Computed values

GaP:Cd (F-43m, N_Cd = 3.9×10²⁰ cm⁻³, 1.56% of Ga sites), periodic dopants in the neutral charge state, lattice vectors of the r2SCAN-relaxed undoped host, spin-orbit effects omitted
functional: DFT-r2SCAN
remark: the same calculation in HSE06 missed its lab check
optical effective mass (undoped host with as many holes in rigid bands): 0.440 m_e
unscreened plasma energy (undoped host with as many holes in rigid bands): 1.10 eV

CoSi2 in Fm-3m, cleavage through a sheet of Al on Co sites in the (111) plane, fluorite-type structure, 2.05 Al per nm² or 1 per 4 primitive cells of the plane, neutral cell, cut between atomic planes 1.53 Å apart, with Si outermost on both sides
functional: DFT-r2SCAN
rigid separation energy (rigidly separated, far apart): 3.259 J/m²

rutile germanium dioxide, Ga_Ge–Ga_Ge complex, charge 0, spin 1, about Cs symmetry, nucleus: O with 2 Ge at 1.96 to 2.02 Å and 1 Ga at 2.08 Å, 3.0 Å from the atom with the most spin
functional: r²SCAN on HSE06 geometries
quadrupole coupling eQVzz/h of ¹⁷O: -5.82 MHz
net spin on the atom (in its Voronoi cell): 0.580 electrons

cubic yttrium oxide, Hf_Y defect, charge 0, spin 1/2, on the Y site with 6 O at a mean 2.28 Å, about C1 symmetry, nucleus: O with 4 Y at 2.21 to 2.29 Å, 4.47 Å from the atom with the most spin
functional: r²SCAN on HSE06 geometries
remark: in a test radical the isotropic part was over 25% off the all-electron value
isotropic ¹⁷O hyperfine coupling a: -16.8 MHz
axial ¹⁷O hyperfine coupling b (A∥ = a + 2b): -3.91 MHz

isolated silver adatom on the (111) surface of rhodium subjected to 3% tensile biaxial strain
functional: r²SCAN+rVV10
remark: this method missed its lab check on metal adatoms; the slab's magnetism may be an artefact
adsorption energy from the free atom (negative if bound): -2.859 eV

periodic bulk crystal of BaF2 in Fm-3m, etch reaction BaF2(s) + 2 HI(g) → BaI2(g) + 2 HF(g)
functional: ωB97M-V//r²SCAN+rVV10
remark: only r2SCAN+rVV10 has a lab check's verdict
overall reaction energy per atom removed: 3.36 eV

excess helium atom in a-Ta36Si14N50, in one cell, at the most stable site, with nearby atoms N 2.28, N 2.34, N 2.46, Ta 2.74, Ta 3.01, Ta 3.28, Ta 3.39 Å away
functional: DFT-r2SCAN
remark: a learned potential made the glass
vibrational frequency of He in the fixed host (lowest of three modes): 184 cm⁻¹
vibrational frequency of He in the fixed host (middle of three modes): 315 cm⁻¹
vibrational frequency of He in the fixed host (highest of three modes): 544 cm⁻¹

hexagonal boron nitride, v_N–Be_B complex, at the measured lattice, charge +1, spin 1/2, about Cs symmetry, nucleus: N with 3 B at 1.38 to 1.48 Å, 1.38 Å from the atom with the most spin, mean of 2 alike, the lower in isotropic coupling's size of 2 such
functional: PBEsol on HSE06 geometries
remark: this charge is never the stable one
isotropic ¹⁴N hyperfine coupling a: 3.66 MHz
axial ¹⁴N hyperfine coupling b (A∥ = a + 2b): 1.70 MHz
quadrupole coupling eQVzz/h of ¹⁴N: 0.54 MHz
net spin on the atom (in its Voronoi cell): 0.016 electrons

gaseous ZnCpEt, name: (cyclopentadienyl)(ethyl)zinc
functional: G0W0@ωB97X-D3(BJ)//ωB97X-D3(BJ)
binding energy of occupied level 1 (counted from the highest, with levels of like energy grouped): 8.7 eV

the gas-phase ligand exchange In(CH3)3 + Al(N(CH3)2)3 → In(N(CH3)2)(CH3)2 + Al(N(CH3)2)2(CH3)
functional: ωB97X-D3(BJ)
In-N distance (new bond in the first product): 2.02 Å
In-N Mayer bond order (new bond in the first product): 0.99
Hirshfeld charge on the In in the first product: 0.60 e
Al-C distance (new bond in the second product): 1.95 Å
Al-C Mayer bond order (new bond in the second product): 1.10
Hirshfeld charge on the Al in the second product: 0.57 e

reaction AlH3(N(CH3)3)* → AlH3* + N(CH3)3* on Al/Sc-terminated Al3Sc(111) precovered with 3.4 N(CH3)2 per nm², A = 1.16 nm²
functional: harmonic transition-state theory on rev-vdW-DF2
remark: this method missed its lab check on clean surfaces' barriers; the layer rearranges into a higher form than its reference, and a lower one may exist; only an estimate, as no saddle converged; may be too fast, as any rise to the separated fragments isn't counted
log10 of the reaction probability per collision from the gas (300 °C, if the layer doesn't block it): -3.5

(001) face of silicon (2×1 structure, rest of the surface covered with H), band of the bend of GeH bonded to Ge and two Si (2 modes per cell) at the reacting site after the step Ge2H6(g) → Ge2H5* + H* (at the two atoms of one dimer (bare Ge and bare Ge)), simulation cell of 2.4 nm²
functional: DFT-PBEsol
remark: not checked against measurements; the product may have lower forms
infrared intensity (per cell, field normal to the surface): 0.5 km/mol

a free-standing (001) film of 6 cation layers cut from monoclinic (P21/c) HfO2, 2×1 cell, bare, doped with 1 Be for Hf and 1 O vacancy per 53 Å² cell, dopants in the middle layers
functional: LDA on r²SCAN+rVV10 geometries
remark: not checked against measurements; the doped film is only metastable
solution energy (taking up wurtzite BeO and giving off monoclinic HfO2): 3.104 eV per Be
magnitude of the change on doping in the vacuum-level step: 0.88 eV

reaction of H3O⁺(aq) with the SiO2 model cluster Si(OH)2F-OSi(OH)3 that hydrolyzes the Si–O bond, 4 additional explicit H₂O, etchant at 1 mol L⁻¹, associative reaction path
functional: r²SCAN-D4/SMD//B3LYP-D4
remark: this method missed its lab check; the change with temperature is unreliable; probably too high, as the hydronium must stay beside the bond
log10 of the Eyring rate per bond in s⁻¹ (80 °C, 1 mol/L of etchant): 2.1
log10 of the Eyring rate per bond in s⁻¹ (160 °C, 1 mol/L of etchant): 1.9

hydroxylated m-HfO2(-111) with 2.3 terminal and 2.3 bridging OH groups per nm², band of the rock of CH2 bonded to C and Si (mixed with the rock of CH3 bonded to C; rock of CH2 bonded to two C; the higher in wavenumber of 2 such; one mode per cell) at the reacting site after the step O-H* + Si(nPr)Cl3 → O-Si(nPr)Cl2* + HCl, simulation cell of 1.3 nm²
functional: rev-vdW-DF2
remark: such values missed their lab check in r2SCAN+rVV10; the product may have lower forms
harmonic wavenumber: 798 cm-1

an O vacancy with added H near the interface of amorphous La2O3 on amorphous SiO2, 6.1 Å into the amorphous La2O3 from interface 1
functional: DFT-r2SCAN
remark: one site in one model; a nearby site is lower; a lower state of another sort isn't counted; a lower structure may be missing; the passivant doesn't stay bonded at the defect; its depth differs with its charge; not checked against measurements
binding energy (positive if bound) relative to a free H atom (charge +2 before and after): 2.53 eV
binding energy (positive if bound) relative to a free H atom (Fermi level at the VBM of amorphous La2O3): 5.22 eV
binding energy (positive if bound) relative to a free H atom (Fermi level at mid-gap of amorphous La2O3): 3.35 eV

the aqueous oxidation of the Si-Si bond of SiH(SiH3)2-SiH3 (a cluster model of silicon) by HO2⁻, 6 further explicit waters, etchant at 1 mol/L, multistep oxidation
functional: PBE0-D3(BJ)/SMD//B3LYP-D4
remark: this method missed its lab check
Gibbs energy of the reactant complex relative to the separated reactants (25 °C): 39.4 kJ/mol
Gibbs energy of the first transition state relative to the separated reactants (Si-O forms, 25 °C): 43.6 kJ/mol
Gibbs energy of the intermediate relative to the separated reactants (with the bond whole, 25 °C): 31.2 kJ/mol
Gibbs energy of the second transition state relative to the separated reactants (2 Si-O bonds form, Si-Si breaks and O-O breaks, 25 °C): 56.7 kJ/mol
Gibbs energy of the product complex relative to the separated reactants (25 °C): -456.6 kJ/mol

amorphous In-Ga-Zn oxide (In:Ga:Zn = 3:2:1), Ga atom (bonded to 4 O at 1.85 to 1.88 Å), defect-free, quenched sample 6
functional: LAK on r²SCAN geometries
remark: such values missed their lab check; a learned potential made the glass
quadrupole coupling C_Q of ⁷¹Ga: 11.2 MHz

amorphous oxide of In and Zn in the atomic ratio 1:3, O atom (bonded to 4 Zn; 2.82 Å from the defect) at interstitial H (charge -1; as a hydroxyl; nearest metals Zn at 2.3 Å, Zn at 2.4 Å, Zn at 2.4 Å, In at 2.7 Å and Zn at 2.8 Å)
functional: DFT-r2SCAN
remark: not checked against measurements; a learned potential made the glass; it may ionize in a larger cell; metals trap two of the electrons, and in HSE06 such forms are almost never as stable as charge +1; includes a lasting rearrangement of the glass; without the cell's charged background, about 0.2 eV higher per unit of positive charge; with the core hole its sign may differ
initial-state O 1s binding-energy shift (relative to its element's mean in the defect-free film): -0.41 eV
initial-state O 1s binding-energy shift (relative to the same atom without the defect): -0.28 eV

interstitial-type In defect near the boundary of non-crystalline Al2O3 on non-crystalline InGaZn4O7, 4.6 Å into the amorphous Al2O3 from interface 1, bonded to 5 O at charge +3, bonded to 1 Al + 3 O at charge +1, Fermi level at the VBM of amorphous InGaZn4O7, against tetragonal In
functional: HISS
remark: one site in one model; a hybrid's energy for a metal is a doubtful reference; not checked against measurements
formation energy (charge +1): -1.23 eV

HZO (HfZrO4) in Pc, W_Hf–Al_Zr complex, polar orthorhombic phase, Hf and Zr in alternate (001) planes, charge +2, spin 1/2, about C1 symmetry, nucleus: Zr with 7 O at 2.05 to 2.53 Å, 2.53 Å from the atom with the most spin
functional: DFT-HSE06
remark: the isotropic part is numerically unsure by about 3 MHz; the isotropic part lacks core polarization
isotropic ⁹¹Zr hyperfine coupling a: 4.10 MHz

O vacancy with added S near the interface of monoclinic HfO2(001) on amorphous SiO2, z = 0.2 Å into m-HfO2, with z = 0 at interface 1
functional: HISS
remark: one site in one model; the defect moves or rebonds away from this site; includes a wider rearrangement of the stack; the same calculation in HSE06 missed its lab check
transition level above valence band of monoclinic HfO2 (+2/0): 3.05 eV

amorphous indium zinc oxide (In:Zn = 2:1 in atomic ratio) with interstitial hydrogen, E_F at the CBM, referenced to ½H2
functional: DFT-HSE06
remark: a learned potential made the glass; the activation energy is too high, to judge by measurements
standard deviation over samples of the lowest formation energy plus long-range migration barrier (charge +1): 0.10 eV

InAl3P4 in P-43m, vanadium substituting for In, ordered phase of the alloy
functional: r²SCAN with HSE06 band edges
remark: such peaks were too low in GaN; this method missed its lab check on levels
emission peak if radiative (hole capture at charge -1): 1.89 eV